Calculated properties

* Cu at the Σ5 (001) twist grain boundary in fcc Ir, substituting for Ir, 2.71 solute atoms per nm²: LAK + Landauer transport (remark: the same calculation in r2SCAN missed its lab check on pure metals' clean boundaries; may not be converged) ΔRA relative to the clean boundary 0.155 fΩ m², resistance-area product 0.779 fΩ m², mean electron reflectivity 60.8 %, Landauer conductance per unit area 0.7808 ×10¹⁵ S/m²
* interstitial O in a bcc W Σ27 (1 $\bar{4}$ 1)/($\bar{1}$1 $\bar{4}$ 5) asymmetric GB with 35.4° misorientation, MLFF-screened site, rank 80 out of 88 counting from the most stable, areal solute concentration 0.78 atoms/nm²: PBEsol + Landauer transport (remark: the same calculation in r2SCAN missed its lab check on pure metals' clean boundaries; it moved off that site as it relaxed) ΔRA relative to the clean boundary 0.185 fΩ m², resistance-area product 1.55 fΩ m², average electron reflection coefficient, incident from the (1 $\bar{4}$ 1) grain 59.7 %, average electron reflection coefficient, incident from the ($\bar{1}$1 $\bar{4}$ 5) grain 58.9 %, Landauer conductance per unit area 0.3824 ×10¹⁵ S/m²